DFT results

crystal & space group & system & theory & result \\
\hline
MgZnS$_2$ & Pmn2$_1$ & (100) face, t$_{film}$ = 11.7 Å & HSE06 & computed band gap 4.0 eV \\
Ba3SiO & Pnma & (001) surface, 14.8 Å film & r2SCAN & electron affinity χ 1.3 eV \\
LaZn3Al & I4mm & - & r2SCAN & N(E) within ~0.2 eV of E$_F$ 0.397 states/eV per atom \\
Ta$_4$NbW$_{11}$ & P-4m2 & - & AM05 & N(E) within ~0.4 eV of E$_F$ 0.479 states/eV per atom \\
Ti2WNi & P4/mmm & - & EAM (force field) & minimum optical phonon frequency ω$_{min}$ at the Γ point (imaginary modes negative) 137.4 cm^-1 \\
TeSe2 & R-3m & sheet, 2 layers & HSE06+D3 & computed band gap 0.7 eV \\
Co$_5$Ni$_3$Ag$_2$ & P3m1 & - & optB86b-vdW & N(E) within ~0.4 eV of E$_F$ 1.027 states/eV per atom; degree of spin polarisation around E$_F$ -64.25 %; maximum local spin moment 1.697 Bohr magnetons \\
Ir2RhAl8 & Immm & - & HSE06 & computed band gap 0.0 eV \\